At the WC level, ZnAgMg (space group P$\bar{6}$m2) shows a V/N of 17.0 A^3/atom.